compound  space group  method  result
4H-germanium  P6$_{3}$/mmc  r2SCAN + spin-orbit coupling  VB split-off energy 0.29 eV; hole-band spin splitting 0.00 meV; α (VB spin splitting) 0.00 eV Å; conduction-electron spin splitting 0.00 meV; CB spin-splitting coefficient α 0.00 eV Å
Na2CeSc2Se6  C2/m  r2SCAN + spin-orbit coupling  VB split-off energy 0.29 eV; hole-band spin splitting 0.00 meV; α (VB spin splitting) 0.00 eV Å; conduction-electron spin splitting 0.00 meV; CB spin-splitting coefficient α 0.00 eV Å
scandium sesquitelluride  P2$_{1}$/m  r2SCAN + spin-orbit coupling  VB split-off energy 0.88 eV; hole-band spin splitting 0.00 meV; α (VB spin splitting) 0.00 eV Å; conduction-electron spin splitting 0.00 meV; CB spin-splitting coefficient α 0.00 eV Å
CoHf$_{6}$Br$_{15}$  Im$\bar{3}$m  r2SCAN + spin-orbit coupling  VB split-off energy 0.11 eV; hole-band spin splitting 0.00 meV; α (VB spin splitting) 0.00 eV Å; conduction-band split-off energy 0.027 eV; conduction-electron spin splitting 0.00 meV
Al2CTe  I-42d  r2SCAN + spin-orbit coupling  VB split-off energy 0.41 eV; hole-band spin splitting 0.00 meV; conduction-electron spin splitting 0.00 meV
YCuSe$_{2}$  P3m1  r2SCAN + spin-orbit coupling  VB split-off energy 0.19 eV; hole-band spin splitting 0.00 meV; α (VB spin splitting) 0.08 eV Å; conduction-electron spin splitting 0.00 meV
K$_{2}$NaIrCl$_{6}$  I4/m  r2SCAN + spin-orbit coupling  VB split-off energy 0.60 eV; hole-band spin splitting 0.00 meV; α (VB spin splitting) 0.00 eV Å; conduction-electron spin splitting 0.00 meV; CB spin-splitting coefficient α 0.00 eV Å
KSrInAs$_{2}$  C2/m  r2SCAN + spin-orbit coupling  VB split-off energy 0.15 eV; hole-band spin splitting 0.00 meV; α (VB spin splitting) 0.00 eV Å; conduction-electron spin splitting 0.00 meV; CB spin-splitting coefficient α 0.00 eV Å